{"formula": "glassy In2O3", "case": "In atom (bonded to 6 O; 3.64 Å from the defect) at an O vacancy holding two H (charge +2; as one H on metal and a hydroxyl; the missing O was bonded to 3 In; nearest metals In at 2.2 Å, In at 2.3 Å, In at 2.4 Å, In at 3.2 Å and In at 3.2 Å)", "xc": "HSE06 on r²SCAN geometries", "remark": "such values missed their lab check, which had only other elements; a learned potential made the glass", "quadrupole coupling constant C_Q of ¹¹⁵In [MHz]": -216}
{"formula": "amorphous InGaZnO_x (In/Ga/Zn molar ratio 2/3/1)", "case": "In atom (bonded to 6 O at 2.20 to 2.34 Å), defect-free, quenched sample 7", "xc": "LAK on r²SCAN geometries", "remark": "such values missed their lab check, which had only other elements; a learned potential made the glass; the sign means little, as η is near 1", "quadrupole coupling constant C_Q of ¹¹⁵In [MHz]": -151}
{"formula": "amorphous InGaZnO_x (In/Ga/Zn molar ratio 1/3/6)", "case": "In atom (bonded to 5 O at 2.11 to 2.21 Å), defect-free, quenched sample 8", "xc": "r²SCAN with semicore states", "remark": "such values missed their lab check, which had only other elements; a learned potential made the glass", "quadrupole coupling constant C_Q of ¹¹⁵In [MHz]": 257}
{"formula": "amorphous In-Ga oxide (In:Ga = 2:1)", "case": "In atom (bonded to 5 O; to 6 O without the defect; 1.80 Å from the defect) at an O vacancy (charge +2; the missing O was bonded to 4 In; nearest metals In at 1.8 Å, In at 2.3 Å, In at 2.5 Å, In at 2.8 Å and Ga at 3.5 Å)", "xc": "DFT (r2SCAN)", "remark": "such values missed their lab check, which had only other elements; a learned potential made the glass; includes a lasting rearrangement of the glass", "quadrupole coupling constant C_Q of ¹¹⁵In [MHz]": 194, "quadrupole asymmetry parameter η": 0.56}
{"formula": "amorphous InGaZnO_x (In/Ga/Zn molar ratio 1/3/2)", "case": "In atom (bonded to 6 O at 2.12 to 2.24 Å), defect-free, quenched sample 6", "xc": "LAK on r²SCAN geometries", "remark": "such values missed their lab check, which had only other elements; a learned potential made the glass", "quadrupole coupling constant C_Q of ¹¹⁵In [MHz]": 135}
{"formula": "amorphous InGaZnO_x (In/Ga/Zn molar ratio 3/1/1)", "case": "In atom (bonded to 6 O at 2.09 to 2.36 Å), defect-free, quenched sample 5", "xc": "r²SCAN with semicore states", "remark": "such values missed their lab check, which had only other elements; a learned potential made the glass", "quadrupole coupling constant C_Q of ¹¹⁵In [MHz]": -198}
{"formula": "amorphous InGaZnO_x (In/Ga/Zn molar ratio 4/2/3)", "case": "In atom (with a share of the trapped electrons; neighbours O at 2.18, 2.19, 2.20 and 2.30 Å; nearest metal In at 3.03 Å; 1.41 Å from the defect) at an O vacancy with one H 3.4 Å away (charge -1; as H on metal; the missing O was bonded to 1 In, 1 Ga and 2 Zn; the metals nearest to the vacant site are In at 1.4 Å, In at 2.1 Å, In at 2.1 Å, Zn at 3.0 Å and Ga at 3.4 Å)", "xc": "HSE06 on r²SCAN geometries", "remark": "such values missed their lab check, which had only other elements; a learned potential made the glass; metals trap two of the electrons, and in HSE06 such forms are almost never as stable as charge +1; the sign means little, as η is near 1", "quadrupole coupling constant C_Q of ¹¹⁵In [MHz]": -131, "quadrupole asymmetry parameter η": 0.88}
{"formula": "amorphous InGaZnO_x (In/Ga/Zn molar ratio 5/1/6)", "case": "In atom (bonded to 6 O; 3.48 Å from the defect) at interstitial H (charge -1; as H on metal; nearest metals Zn at 1.7 Å, Zn at 1.8 Å, Zn at 2.9 Å, Zn at 2.9 Å and In at 3.1 Å)", "xc": "DFT (r2SCAN)", "remark": "such values missed their lab check, which had only other elements; a learned potential made the glass; usually not the lowest form at this charge", "quadrupole coupling constant C_Q of ¹¹⁵In [MHz]": 138, "quadrupole asymmetry parameter η": 0.84}